Simulation summary

DFT (PBEsol) predicts that tin-site indium (In$_{\mathrm{Sn}}$) in ordered Sn$_{0.5}$Ge$_{0.5}$ in Pmma (6.25% In substitution) has a density of states within about 0.4 eV of the Fermi level of 0.153 states/eV per atom.
AM05 predicts that substitutional oxygen (O$_{\mathrm{C}}$) in C in Fd-3m (1/54 substitution) has a theoretical widest gap near the Fermi level of 1.165 eV and a theoretical gap between filled and empty levels of 0.880 eV. Experimentally, undoped C (diamond, Fd-3m) has a band gap of 5.5 eV (298 K).
PET-OMAD-S (machine-learned potential) predicts that Nb8C5N in Cmmm has a volume of 12.2 Å³ per atom.
DFT (PBE) gives the (11-20) surface of Ge2SiC in R3m (5.3 Å film) (remark: doubtful: it includes the strain energy of another functional's geometry) a surface energy of 0.78 J/m².
DFT (PBE) gives the (11-20) surface of In3P2As in P3m1 (6.3 Å film) an ionization potential of 5.13 eV.
r2SCAN+D3(BJ) predicts that the Ga(010) surface in Cmce (3.9 Å thin film) has a work function of 4.17 eV. When Ga (Cmce) is measured, the work function is 4.19 eV.
DFT (PBEsol) predicts that the Lu1 Ni2 Sb2 Sc1(11-20) surface in R3m (4.3 Å thin film) has a surface energy of 1.45 J/m².
DFT (PBE) predicts that a neutral vacancy on the potassium sublattice (V$_{\mathrm{K}}$) in K1 Nb1 O3 in Amm2 (30-atom host supercell) has a theoretical widest gap near the Fermi level of 1.963 eV and a theoretical gap between filled and empty levels of 0.000 eV.
r2SCAN meta-GGA gives mercury-site silver (Ag$_{\mathrm{Hg}}$) in Hg2 Te3 Zn1 in C2 (1/8 substitution) (remark: doubtful: it includes the strain energy of another functional's geometry) a substitution energy of 0.54 eV.
rVV10 gives a sheet of PdTaNbSe6 in Cm (1 layer) a density of states within about 0.2 eV of the Fermi level of 0.182 states/eV per atom.
HSE06@PBE gives the Ga1 Se2 Tl1(100) surface in I4/mcm (15.6 Å thin film) an electron affinity of 4.82 eV.
r2SCAN meta-GGA gives the Ca1 Cd2 P2(11-20) surface in P-3m1 (6.5 Å thin film) a surface energy of 0.88 J/m².
DFT (PBE) predicts that a (010) film of Mn1 Nb1 (~11 Å slab cut parallel to {110} of the cubic parent structure, with Fe occupying the outermost Mn sites) has a net magnetic moment of 0.37 μB per atom.
PBE+D4 predicts that a neutral vacancy on the sulfur sublattice (V$_{\mathrm{S}}$) (site 1 of 6) in In1 S6 Sb3 in Cm (30 atoms per supercell, pure elements as reference) has a formation energy of 1.53 eV.
PBE+D3(BJ) gives a sheet of Cd2 In2 O5 in P-3m1 (2 monolayers) a cleavage energy of 0.39 J/m².
HSE06@PBE predicts that the ordered Ge$_{0.25}$Si$_{0.75}$(001) surface in P2/m (H-passivated thin film, t = 6.8 Å) has a theoretical smallest direct gap of 1.733 eV.